Simulation summary

r2SCAN+rVV10 run on Al(111)/wz-Al0.86B0.14N(0001)/Al(111) heterostructure under short-circuit conditions, monodomain layer 8 cation planes thick, lower-fraction cation ordered into zigzag chains, abrupt junctions, fcc Al strained to be commensurate with the layer, plane index rising toward the interface P points to (remark: not checked against measurements; the electrode is strained by up to 5.2%; an electrode reconstructed) finished: mean QTAIM charge of the cations in cation plane 7 = 2.36 e, mean QTAIM charge of the cations in cation plane 8 = 2.06 e